With PW91, we obtain for the (001) B1 TiC surface (4.3 Å thick) a density of electronic states g(E) within roughly 0.2 eV on either side of the Fermi level of 0.227 states/eV per atom.
With PBEsol, we obtain for CrTi₃CN₃ (space group Cm) a density of electronic states g(E) within roughly 0.2 eV on either side of the Fermi level of 0.272 states/eV per atom, a spin polarisation near the Fermi level of -53.46 % and a maximum local spin moment of 1.543 Bohr magnetons.